Simulation summary

With LDA+SOC, we obtain for Ti2S3Te (P3m1) a DOS near E_F (about ±0.2 eV) of 0.365 states/eV per atom.

With r²SCAN, we obtain for Pb4HgSe5 (I4/mmm) a DOS near E_F (about ±0.2 eV) of 0.050 states/eV per atom.

Calculations on WCo2 (C2/m) with vdW-DF-C09 yield a DOS near E_F (about ±0.2 eV) of 1.108 states/eV per atom.

With DFT-LDA, we obtain for 1T-SiTe2 (P-3m1) (+2.4% uniaxial strain along [1-100]) a DOS near E_F (about ±0.2 eV) of 0.474 states/eV per atom, a ⟨v_F⟩ of 5.417 10⁵ m/s, a strain energy of 2.770 meV per atom and a uniaxial stress (tension positive) of 1.139 GPa.

Calculations on GeTiSe3 (R-3) (at 1.5 GPa) with r2SCAN+D3(BJ) yield a DOS near E_F (about ±0.2 eV) of 0.500 states/eV per atom, a spin polarisation near the Fermi level of 70.70 % and a largest atomic spin magnetic moment of 0.383 μ_B.

Calculations on Sr2TiBiO6 (R-3) with OFR2 yield a DOS near E_F (about ±0.2 eV) of 0.235 states/eV per atom.

Calculations on ZrWCSi (R3m) with HSE yield a DOS near E_F (about ±0.2 eV) of 0.148 states/eV per atom.

With DFT-LDA, we obtain for TaS2 (R-3m) a DOS near E_F (about ±0.2 eV) of 0.475 states/eV per atom and a ⟨v_F⟩ of 5.460 10⁵ m/s.

Calculations on Sn4SiC3 (P-6m2) with r²SCAN (remark: doubtful) yield a DOS near E_F (about ±0.2 eV) of 0.335 states/eV per atom.

With OFR2, we obtain for MoC (P-6m2) (at the lattice parameters of VC) a DOS near E_F (about ±0.2 eV) of 0.192 states/eV per atom and a ⟨v_F⟩ of 6.567 10⁵ m/s.

Calculations on MnAl2Ge (Cmcm) ((010) plane strained biaxially by -3%) with r²SCAN yield a DOS near E_F (about ±0.2 eV) of 0.207 states/eV per atom, a spin polarisation near the Fermi level of 38.28 % and a largest atomic spin magnetic moment of 1.107 μ_B.

Calculations on IrCu6 (R-3m) (uniaxially strained by +0.5% along [0001]) with r²SCAN yield a DOS near E_F (about ±0.2 eV) of 0.379 states/eV per atom, a strain energy of 0.229 meV per atom and a uniaxial stress (tension positive) of 1.421 GPa.

With r²SCAN, we obtain for NbAu (P4/mmm) (remark: doubtful: two programs disagree under PBEsol) a DOS near E_F (about ±0.2 eV) of 0.747 states/eV per atom and a ⟨v_F⟩ of 5.718 10⁵ m/s.

Calculations on NbMoO5 (Amm2) (at 2 GPa) with DFT-LDA yield a DOS near E_F (about ±0.2 eV) of 0.401 states/eV per atom, a spin polarisation near the Fermi level of 1.27 % and a largest atomic spin magnetic moment of 0.129 μ_B.

Calculations on MnNi6Cd (P-6m2) with r²SCAN yield a DOS near E_F (about ±0.2 eV) of 0.670 states/eV per atom, a spin polarisation near the Fermi level of -52.04 % and a largest atomic spin magnetic moment of 3.765 μ_B.

Calculations on In4N2PSb (Cm) with rev-vdW-DF2 yield a DOS near E_F (about ±0.2 eV) of 0.222 states/eV per atom.